Computed values

PBEsol on HSE06 geometries gives a vanadium-on-Al substitution in wurtzite AlN (P6_3mc, No. 186) (charge -1, spin 3/2, about C1 symmetry, nucleus: Al with 4 N at 1.83 to 1.91 Å, 3.11 Å from the atom with the most spin) a ²⁷Al quadrupolar coupling constant of -4.96 MHz and a spin density integrated over the atom's Voronoi cell of 0.037 electrons.

DD-PBE0 on HSE06 geometries predicts that a pair made of a Hf-on-Al substitution and a Zr-on-Al substitution in alpha-Al2O3 (charge -1, spin 1/2, about C1 symmetry, nucleus: Al with 6 O at 1.82 to 1.99 Å, 3.23 Å from the atom with the most spin) has a ²⁷Al quadrupolar coupling constant of -4.49 MHz and a spin density integrated over the atom's Voronoi cell of 0.006 electrons.